DFT results

ScAsO3 (R3m) by HSE06 -> calculated bandgap 5.66 eV
tetragonal Al2 Cu1 La1 Zn1 (I-4m2, no. 119) by PET-MAD-S 1.6 (machine-learned potential) -> heat of formation -0.43 eV atom⁻¹
Nb2Ti2CN (Pm) by PET-OMat-S (machine-learned potential) -> heat of formation -0.88 eV atom⁻¹
MnPd2PtO6 (Cmmm), +1.5% biaxial strain in the (001) plane, other dimensions held by LDA+U -> net magnetic moment μ 0.47 μ_B/atom
BaBeSiO4 (Cm) by SevenNet-0+D3(BJ) (machine-learned potential) -> mean atomic volume 13.8 Å^3/atom
P2S (P21/m) by rev-vdW-DF2 -> calculated minimum direct energy gap 0.444 eV
orthorhombic C1 S2 Y4 (Cmmm, no. 65) by SevenNet-l3i5 (machine-learned potential) -> K_0 47 GPa
Zn2GeO4 (Imma) by N12 -> calculated bandgap 1.62 eV; vs experiment: Zn2GeO4 (R-3): band gap = 4.68 eV
tetragonal Br2 Cl4 Cs2 Hf1 (I4/mmm, no. 139) by r²SCAN -> highest Γ-point phonon frequency of the simulation cell 307.8 1/cm
Ti2Ru3Sb2 (R3m) by PBEsol -> heat of formation -0.57 eV atom⁻¹
tetragonal Ba5 Ca1 (P4/mmm, no. 123) by AM05 -> mean atomic volume 52.6 Å^3/atom
orthorhombic B4 In1 N5 (Imm2, no. 44), at 3 GPa by r²SCAN (remark: without LO-TO splitting) -> highest optical phonon frequency at Γ 1141 1/cm
tetragonal Pd1 Ta4 (I4/mmm, no. 139) by EAM (force field) -> elastic constant C44 82.92 GPa, Poisson's ratio (Hill) 0.356, aggregate compressional wave velocity V_P 4.173 km/s, S-wave velocity of the polycrystalline material 1.974 km/s, Debye temperature from elastic constants 252.9 K
CsCl-type AuMg, +0.75% biaxial strain in the (001) plane by PBEsol -> min. optical phonon freq. at Γ (imag. as negative) 202.9 1/cm
tetragonal Mo1 Ta2 W1 (P4/mmm, no. 123) by EAM (force field) (remark: without LO-TO splitting) -> highest optical phonon frequency at Γ 209 1/cm
trigonal Br6 Ca1 Cs2 Mn1 (P-3m1, no. 164) by MGGAC -> net magnetic moment μ 0.50 μ_B/atom
trigonal Ba1 Mn1 O6 W1 (P312, no. 149), +2% uniaxial strain along [11-20], other dimensions held by PBEsol (remark: without LO-TO splitting) -> highest optical phonon frequency at Γ 772 1/cm
trigonal Al2 N1 P1 (P3m1, no. 156), +1% biaxial strain in the (0001) plane by PBEsol -> ΔE vs. the undeformed cell 1.831 meV atom⁻¹, average in-plane normal stress (+ tensile, − compressive) 1.979 GPa
orthorhombic B1 Pt2 Zn1 (Imma, no. 74) by PET-MAD-S 1.6 (machine-learned potential) -> VRH shear modulus G 23.02 GPa, Young's modulus (Voigt–Reuss–Hill average) 63.58 GPa, highest Γ-point phonon frequency of the simulation cell 672.4 1/cm, Poisson's ratio (Hill) 0.381, aggregate compressional wave velocity V_P 2.967 km/s, S-wave velocity of the polycrystalline material 1.302 km/s
hexagonal Cu6 Nb1 Ti2 (P6/mmm, no. 191) by PBEsol -> intrinsic resistivity at 300 K 19.2 micro-ohm cm
cubic Bi4 Ga1 In3 (P-43m, no. 215) by r²SCAN -> electronic density of states near the Fermi level (within about 0.2 eV) 0.090 states/eV per atom
monoclinic I4 Li2 Mg1 (C2/m, no. 12) by LC-ωPBE -> min. optical phonon freq. at Γ (imag. as negative) 33.57 1/cm
GeSiO4 (Cmmm), at 9 GPa by r²SCAN -> mean atomic volume 8.3 Å^3/atom
orthorhombic Ag1 Na1 Se6 Sr2 Y2 (Amm2, no. 38) by LDA -> calculated minimum direct energy gap 1.605 eV